First-principles data

[r²SCAN] Ra2EuUO6 (radium europium uranium oxide) (P21/c): electric field gradient (EFG) Vzz at radium nuclei = -10.5 ×10²¹ V/m², EFG asymmetry parameter η at the Ra site = 0.63
[r2SCAN+rVV10] GeOSe (C2): electric field gradient (EFG) Vzz at germanium nuclei = -4.30 ×10²¹ V/m², EFG asymmetry parameter η at the Ge site = 0.10, absolute value of the nuclear quadrupole coupling constant of germanium = 20.4 MHz, position of the highest-frequency peak in the germanium NQR spectrum = 3.39 MHz, electric field gradient (EFG) Vzz at oxygen nuclei = 11.8 ×10²¹ V/m², EFG asymmetry parameter η at the O site = 0.47
[r²SCAN] intermetallic HoTl3 (Pm-3m): electric field gradient (EFG) Vzz at holmium nuclei = 0.00 ×10²¹ V/m², electric field gradient (EFG) Vzz at thallium nuclei = 29.0 ×10²¹ V/m², EFG asymmetry parameter η at the Tl site = 0.00
[r²SCAN] intermetallic Ti5Ru6In (Immm): electric field gradient (EFG) Vzz at indium nuclei = -1.35 ×10²¹ V/m², EFG asymmetry parameter η at the In site = 0.21, absolute value of the nuclear quadrupole coupling constant of indium = 25.2 MHz, position of the highest-frequency peak in the indium NQR spectrum = 4.18 MHz
[r²SCAN] CaLu2O4 (calcium lutetium oxide) (Pnma): electric field gradient (EFG) Vzz at calcium nuclei = 1.09 ×10²¹ V/m², EFG asymmetry parameter η at the Ca site = 0.47, absolute value of the nuclear quadrupole coupling constant of calcium = 1.07 MHz, position of the highest-frequency peak in the calcium NQR spectrum = 0.225 MHz
[r²SCAN] intermetallic PdPtCuAu (P4mm): electric field gradient (EFG) Vzz at palladium nuclei = -1.16 ×10²¹ V/m², EFG asymmetry parameter η at the Pd site = 0.00, absolute value of the nuclear quadrupole coupling constant of palladium = 18.6 MHz, position of the highest-frequency peak in the palladium NQR spectrum = 5.57 MHz, electric field gradient (EFG) Vzz at copper nuclei = -0.37 ×10²¹ V/m², EFG asymmetry parameter η at the Cu site = 0.00
[r²SCAN] CsAc(CO3)2 (C2/c): electric field gradient (EFG) Vzz at carbon nuclei = 2.93 ×10²¹ V/m², EFG asymmetry parameter η at the C site = 0.19
[r²SCAN] NaTlSnF6 (sodium thallium tin fluoride) (P312): electric field gradient (EFG) Vzz at sodium nuclei = 0.57 ×10²¹ V/m², EFG asymmetry parameter η at the Na site = 0.00, absolute value of the nuclear quadrupole coupling constant of sodium = 1.43 MHz, position of the highest-frequency peak in the sodium NQR spectrum = 0.715 MHz, electric field gradient (EFG) Vzz at thallium nuclei = -2.77 ×10²¹ V/m², EFG asymmetry parameter η at the Tl site = 0.00
[r²SCAN] intermetallic Zr4RhZn (I422): electric field gradient (EFG) Vzz at zinc nuclei = 1.13 ×10²¹ V/m², EFG asymmetry parameter η at the Zn site = 0.00, absolute value of the nuclear quadrupole coupling constant of zinc = 3.34 MHz, position of the highest-frequency peak in the zinc NQR spectrum = 1.00 MHz
[r²SCAN] Ag4AuIn (Cmmm): electric field gradient (EFG) Vzz at indium nuclei = 1.29 ×10²¹ V/m², EFG asymmetry parameter η at the In site = 0.48, absolute value of the nuclear quadrupole coupling constant of indium = 24.2 MHz, position of the highest-frequency peak in the indium NQR spectrum = 3.95 MHz
[r2SCAN+rVV10] Fr2GeSe3 (C2/m): electric field gradient (EFG) Vzz at germanium nuclei = -8.07 ×10²¹ V/m², EFG asymmetry parameter η at the Ge site = 0.80, absolute value of the nuclear quadrupole coupling constant of germanium = 38.3 MHz, position of the highest-frequency peak in the germanium NQR spectrum = 6.03 MHz
[r²SCAN] silver copper selenide (AgCuSe) (Pnma): electric field gradient (EFG) Vzz at selenium nuclei = 7.37 ×10²¹ V/m², EFG asymmetry parameter η at the Se site = 0.77
[r²SCAN] FePSe (P21/c): electric field gradient (EFG) Vzz at iron nuclei = 5.31 ×10²¹ V/m², EFG asymmetry parameter η at the Fe site = 0.56, electric field gradient (EFG) Vzz at phosphorus nuclei = -9.44 ×10²¹ V/m², EFG asymmetry parameter η at the P site = 0.95, electric field gradient (EFG) Vzz at selenium nuclei = 12.9 ×10²¹ V/m², EFG asymmetry parameter η at the Se site = 0.42
[r²SCAN] intermetallic Fe2Ga3 (P-3m1): electric field gradient (EFG) Vzz at iron nuclei = 0.60 ×10²¹ V/m², EFG asymmetry parameter η at the Fe site = 0.00
[r2SCAN+rVV10] PaHCl (R-3m): electric field gradient (EFG) Vzz at hydrogen nuclei = 0.10 ×10²¹ V/m², EFG asymmetry parameter η at the H site = 0.00, absolute value of the nuclear quadrupole coupling constant of hydrogen = 0.0071 MHz, position of the highest-frequency peak in the hydrogen NQR spectrum = 0.0053 MHz, electric field gradient (EFG) Vzz at chlorine nuclei = 2.52 ×10²¹ V/m², EFG asymmetry parameter η at the Cl site = 0.00
[r2SCAN+rVV10] BaAg2GaTe4 (barium silver gallium telluride) (I-42m): electric field gradient (EFG) Vzz at silver nuclei = 8.30 ×10²¹ V/m², EFG asymmetry parameter η at the Ag site = 0.00, electric field gradient (EFG) Vzz at barium nuclei = -1.27 ×10²¹ V/m², EFG asymmetry parameter η at the Ba site = 0.00, absolute value of the nuclear quadrupole coupling constant of barium = 7.26 MHz, position of the highest-frequency peak in the barium NQR spectrum = 3.63 MHz
[r²SCAN] MoAlSb (molybdenum aluminum antimonide) (I4mm): electric field gradient (EFG) Vzz at molybdenum nuclei = -4.85 ×10²¹ V/m², EFG asymmetry parameter η at the Mo site = 0.00, absolute value of the nuclear quadrupole coupling constant of molybdenum = 2.58 MHz, position of the highest-frequency peak in the molybdenum NQR spectrum = 0.774 MHz, electric field gradient (EFG) Vzz at aluminum nuclei = -0.62 ×10²¹ V/m², EFG asymmetry parameter η at the Al site = 0.00
[r²SCAN] Rb2Co2PdS4 (C2/m): electric field gradient (EFG) Vzz at rubidium nuclei = -3.17 ×10²¹ V/m², EFG asymmetry parameter η at the Rb site = 0.30, absolute value of the nuclear quadrupole coupling constant of rubidium = 10.2 MHz, position of the highest-frequency peak in the rubidium NQR spectrum = 5.20 MHz, electric field gradient (EFG) Vzz at sulfur nuclei = 5.30 ×10²¹ V/m², EFG asymmetry parameter η at the S site = 0.48
[r²SCAN] intermetallic Ba2RhZn6 (P-3m1): electric field gradient (EFG) Vzz at barium nuclei = 1.35 ×10²¹ V/m², EFG asymmetry parameter η at the Ba site = 0.00, absolute value of the nuclear quadrupole coupling constant of barium = 7.69 MHz, position of the highest-frequency peak in the barium NQR spectrum = 3.85 MHz, electric field gradient (EFG) Vzz at rhodium nuclei = -0.38 ×10²¹ V/m², EFG asymmetry parameter η at the Rh site = 0.00
[r²SCAN] Rb2TaPd3S6 (rubidium tantalum palladium sulfide) (Fmmm): electric field gradient (EFG) Vzz at tantalum nuclei = -26.3 ×10²¹ V/m², EFG asymmetry parameter η at the Ta site = 0.01, absolute value of the nuclear quadrupole coupling constant of tantalum = 2015 MHz, position of the highest-frequency peak in the tantalum NQR spectrum = 432 MHz
[r²SCAN] CrFeAs (chromium iron arsenide) (P-62m): electric field gradient (EFG) Vzz at chromium nuclei = 0.75 ×10²¹ V/m², EFG asymmetry parameter η at the Cr site = 0.65, absolute value of the nuclear quadrupole coupling constant of chromium = 2.73 MHz, position of the highest-frequency peak in the chromium NQR spectrum = 1.46 MHz, electric field gradient (EFG) Vzz at iron nuclei = 0.66 ×10²¹ V/m², EFG asymmetry parameter η at the Fe site = 0.71
[r²SCAN] intermetallic Mn3Rh4Ga (I4/mmm): electric field gradient (EFG) Vzz at rhodium nuclei = -1.29 ×10²¹ V/m², EFG asymmetry parameter η at the Rh site = 0.79, electric field gradient (EFG) Vzz at gallium nuclei = 0.38 ×10²¹ V/m², EFG asymmetry parameter η at the Ga site = 0.29, absolute value of the nuclear quadrupole coupling constant of gallium = 1.56 MHz, position of the highest-frequency peak in the gallium NQR spectrum = 0.789 MHz
[r²SCAN] intermetallic ThCd2Pb (P4/mmm): electric field gradient (EFG) Vzz at lead nuclei = 64.0 ×10²¹ V/m², EFG asymmetry parameter η at the Pb site = 0.00
[r²SCAN] BeMnGa4Se8 (beryllium manganese gallium selenide) (P-4): electric field gradient (EFG) Vzz at beryllium nuclei = 0.068 ×10²¹ V/m², EFG asymmetry parameter η at the Be site = 0.00, absolute value of the nuclear quadrupole coupling constant of beryllium = 0.087 MHz, position of the highest-frequency peak in the beryllium NQR spectrum = 0.043 MHz, electric field gradient (EFG) Vzz at manganese nuclei = -0.176 ×10²¹ V/m², EFG asymmetry parameter η at the Mn site = 0.05
[r²SCAN] intermetallic VRh6Ga (P4/mmm): electric field gradient (EFG) Vzz at vanadium nuclei = -0.20 ×10²¹ V/m², EFG asymmetry parameter η at the V site = 0.00, absolute value of the nuclear quadrupole coupling constant of vanadium = 0.253 MHz, position of the highest-frequency peak in the vanadium NQR spectrum = 0.054 MHz, electric field gradient (EFG) Vzz at gallium nuclei = 0.98 ×10²¹ V/m², EFG asymmetry parameter η at the Ga site = 0.00
[r²SCAN] intermetallic CoNiGa2 (P4/mmm): electric field gradient (EFG) Vzz at cobalt nuclei = 0.99 ×10²¹ V/m², EFG asymmetry parameter η at the Co site = 0.00, absolute value of the nuclear quadrupole coupling constant of cobalt = 10.0 MHz, position of the highest-frequency peak in the cobalt NQR spectrum = 2.15 MHz, electric field gradient (EFG) Vzz at nickel nuclei = -0.40 ×10²¹ V/m², EFG asymmetry parameter η at the Ni site = 0.00
[r2SCAN+rVV10] CdTlCl2F (P21/m): electric field gradient (EFG) Vzz at thallium nuclei = 7.62 ×10²¹ V/m², EFG asymmetry parameter η at the Tl site = 0.80, electric field gradient (EFG) Vzz at cadmium nuclei = 3.39 ×10²¹ V/m², EFG asymmetry parameter η at the Cd site = 0.35, electric field gradient (EFG) Vzz at fluorine nuclei = 4.16 ×10²¹ V/m², EFG asymmetry parameter η at the F site = 0.15
[r2SCAN+U] FeCrF5 (P-1): electric field gradient (EFG) Vzz at iron nuclei = 11.2 ×10²¹ V/m², EFG asymmetry parameter η at the Fe site = 0.61
[r²SCAN] PdBaSeO6 (P312): electric field gradient (EFG) Vzz at barium nuclei = -20.3 ×10²¹ V/m², EFG asymmetry parameter η at the Ba site = 0.00, absolute value of the nuclear quadrupole coupling constant of barium = 116 MHz, position of the highest-frequency peak in the barium NQR spectrum = 57.8 MHz, electric field gradient (EFG) Vzz at selenium nuclei = 2.62 ×10²¹ V/m², EFG asymmetry parameter η at the Se site = 0.00
[r2SCAN+rVV10] NaCuZrTe3 (sodium copper zirconium telluride) (Pnma): electric field gradient (EFG) Vzz at sodium nuclei = 0.39 ×10²¹ V/m², EFG asymmetry parameter η at the Na site = 0.47, absolute value of the nuclear quadrupole coupling constant of sodium = 0.979 MHz, position of the highest-frequency peak in the sodium NQR spectrum = 0.507 MHz, electric field gradient (EFG) Vzz at copper nuclei = 1.85 ×10²¹ V/m², EFG asymmetry parameter η at the Cu site = 0.23
[r²SCAN] Sc3Ru2Ge3 (scandium ruthenium germanide) (Cmcm): electric field gradient (EFG) Vzz at ruthenium nuclei = -5.04 ×10²¹ V/m², EFG asymmetry parameter η at the Ru site = 0.67, absolute value of the nuclear quadrupole coupling constant of ruthenium = 56.0 MHz, position of the highest-frequency peak in the ruthenium NQR spectrum = 15.6 MHz
[r2SCAN+U] GaCrMoO6 (gallium chromium molybdenum oxide) (P42nm): electric field gradient (EFG) Vzz at gallium nuclei = -1.10 ×10²¹ V/m², EFG asymmetry parameter η at the Ga site = 0.54, absolute value of the nuclear quadrupole coupling constant of gallium = 4.53 MHz, position of the highest-frequency peak in the gallium NQR spectrum = 2.37 MHz, electric field gradient (EFG) Vzz at chromium nuclei = 0.36 ×10²¹ V/m², EFG asymmetry parameter η at the Cr site = 0.02